First-principles data

When the second intermediate in the aqueous cleavage of the Si-N bond of Si(SiH3)(NH2)2-NHSiH3 (a cluster model of silicon-rich nitride) by water (3 further explicit waters, in pure water, associative path; at this point: adduct) is calculated with B3LYP-D4/C-PCM, the Si–N(leaving group) distance is 2.018 Å, the new-bond length d(Si–O) is 1.646 Å and the angle of the new bond relative to the bond to the leaving group is 94 deg.